Calculated properties

| Crystal | Symmetry | Case | Functional | Remark | Result | measured |
|---|---|---|---|---|---|---|
| Nb4NiSi | P4/mcc, No. 124 | - | r2SCAN | - | cell parameter a 6.219 Å; cell parameter along the c axis 4.947 Å | - |
| O-substituted zinc blende GaN, 12.5% on anion sites, with 4.17% of cation sites vacant to compensate | - | Ga46N42O6 supercell, cell shape and volume relaxed to zero stress | PBEsol | not checked against measurements | a-axis lattice constant 4.494 Å | - |
| polar orthorhombic (Pca21) ZrO2 with Mg on 3.12% of the cation sites and Nb on 6.25% of the cation sites | - | stress-free, one quasi-random Zr29Nb2MgO64 cell | PBEsol | not checked against measurements | a-axis lattice constant 5.248 Å; cell parameter b 5.035 Å; cell parameter c 5.060 Å | - |
| AlN (wurtzite), Mg content 8.33% and Zr content 8.33% of cation sites | - | (0001) epitaxial film, -2% biaxial strain, alloy modeled by one Al40Mg4Zr4N48 SQS | r²SCAN+rVV10 | not checked against measurements | a-axis lattice constant 3.111 Å; cell parameter c 5.077 Å | - |
| wurtzite ZnO with Mg on 33.3% of the cation sites | - | stress-free, one quasi-random Zn32Mg16O48 cell | LDA | not checked against measurements | a-axis lattice constant 3.205 Å; cell parameter c 5.118 Å | - |
| wurtzite GaN with Zn on 16.7% of the cation sites and Hf on 16.7% of the cation sites | - | (0001) film at -2% biaxial strain, one quasi-random Ga32Zn8Hf8N48 cell | PBEsol | not checked against measurements | a-axis lattice constant 3.195 Å; cell parameter c 5.307 Å | - |
| Al0.67Sc0.33N (wurtzite), Zn content 4.17% and Hf content 4.17% of cation sites | - | unstressed, disorder represented by a single Al28Sc16Hf2Zn2N48 quasirandom cell | PBEsol | not checked against measurements | a-axis lattice constant 3.299 Å; cell parameter c 4.971 Å | - |
| wurtzite Al0.67Sc0.33N with silicon substituted on 12.5% of cation sites and a compensating cation-vacancy concentration of 4.17% of cation sites | - | unstressed, disorder represented by a single Al24Sc16Si6N48 quasirandom cell | r2SCAN | not checked against measurements | a-axis lattice constant 3.247 Å; cell parameter c 5.000 Å | - |
| rutile polymorph of TiO2 | - | (100) film clamped to the lattice of RhO2, space group Pnn2, the ideal rutile cell's axes | PBEsol | not checked against measurements | a-axis lattice constant 4.585 Å; unit-cell edge length b 4.467 Å; unit-cell edge length c 3.080 Å; V/Z 31.54 Å3 | - |
| YB6 | Pm-3m, No. 221 | - | r2SCAN | - | cell parameter a 4.089 Å | a = 4.07 Å (D2_1 (CaB6 type)) |
| wurtzite Al0.75Sc0.25N alloyed with In at 2.08% of the cation sites | - | unstressed, disorder represented by a single Al35Sc12InN48 quasirandom cell | PBEsol | not checked against measurements | a-axis lattice constant 3.231 Å; cell parameter c 5.018 Å | - |
| layered hexagonal phase of AlN with an indium cation fraction of 8.33%, constrained to stay flat | - | in-plane lattice fixed to that of wurtzite (0001) at +1% biaxial strain, one Al44In4N48 special quasirandom structure | r²SCAN+rVV10 | not checked against measurements | a-axis lattice constant 3.170 Å; cell parameter c 4.463 Å | - |
| tetragonal Al3Zr | - | ZrAl3 prototype, tI16 | PBEsol | - | cell parameter a 3.9855 Å; cell parameter along the c axis 17.174 Å | a = 4.016, c = 17.32 Å (tetragonal) |
| LuNi2 Laves phase | Fd-3m | - | r2SCAN | - | cell parameter a 7.003 Å | a = 7.083 Å (C15 Cu2Mg type) |
| polar Pca2₁ HfO2 containing Y on 6.25% of cation sites together with compensating O-site vacancies on 1.56% of O sites | - | unstressed, disorder represented by a single Hf30Y2O63 quasirandom cell | PBEsol | - | a-axis lattice constant 5.241 Å; cell parameter b 5.033 Å; cell parameter c 5.070 Å | - |
| wurtzite AlN with Dy on 4.17% of the cation sites | - | stress-free, one quasi-random Al46Dy2N48 cell | r2SCAN | not checked against measurements | a-axis lattice constant 3.136 Å; cell parameter c 5.012 Å | - |
| silicon-doped ZrO2 in the polar Pca2_1 phase, Si on 6.25% of cation sites | - | unstressed, disorder represented by a single Zr30Si2O64 quasirandom cell | r2SCAN | not checked against measurements | a-axis lattice constant 5.328 Å; cell parameter b 5.060 Å; cell parameter c 5.074 Å | - |
| Y-doped anatase TiO2 with 2 Y on the Ti sublattice and 2 H at interstitial sites per 8 f.u. | - | lowest-energy configuration found, zero stress, space group P1, axes of the ideal anatase cell with a ≤ b | r²SCAN+rVV10 | not checked against measurements; the anatase cell is partly reconstructed | a-axis lattice constant 3.597 Å; unit-cell edge length b 3.805 Å; unit-cell edge length c 10.919 Å; V/Z 36.84 Å3; greatest deviation of any interaxial angle from 90° 9.4 ° | - |
| perovskite SrTiO3:Sc,Nb (1 Sc_Ti + 1 Nb_Ti per 8 f.u.) | - | lowest-energy configuration found, zero stress, space group P1, pseudocubic axes with a ≤ b ≤ c | PBEsol | not checked against measurements; functionals give different space groups | a-axis lattice constant 3.924 Å; unit-cell edge length b 3.925 Å; unit-cell edge length c 3.926 Å; V/Z 60.47 Å3; average M–X–M angle between connected octahedra 167.3 °; greatest deviation of any interaxial angle from 90° 0.2 ° | - |
| Al0.75Sc0.25N:Ca (layered hexagonal, planarity enforced, Ca = 6.25% of cations, compensating V_N = 2.08% of N sites) | - | unstressed, disorder represented by a single Al33Sc12Ca3N47 quasirandom cell | LDA | not checked against measurements | a-axis lattice constant 3.419 Å; cell parameter c 4.249 Å | - |
| perovskite AgTaO3 | - | stress-free, space group R-3c, pseudocubic axes a ≤ b ≤ c | LDA | this method missed its lab check | a-axis lattice constant 3.878 Å; unit-cell edge length b 3.878 Å; unit-cell edge length c 3.878 Å; V/Z 58.26 Å3 | - |
| wurtzite BeO alloyed with Mg at 4.17% of the cation sites | - | unstressed, disorder represented by a single Be46Mg2O48 quasirandom cell | r²SCAN+rVV10 | not checked against measurements | a-axis lattice constant 2.712 Å; cell parameter c 4.393 Å | - |
| polar orthorhombic (Pca21) HfO2 with Er on 12.5% of the cation sites and compensating vacancies on 3.12% of the O sites | - | stress-free, one quasi-random Hf28Er4O62 cell | r²SCAN+rVV10 | not checked against measurements | a-axis lattice constant 5.241 Å; cell parameter b 5.053 Å; cell parameter c 5.104 Å | - |
| zinc blende AlN with Mg on 25% of the cation sites and Zr on 25% of the cation sites | - | stress-free, one quasi-random Al24Mg12Zr12N48 cell | PBEsol | not checked against measurements | a-axis lattice constant 4.605 Å | - |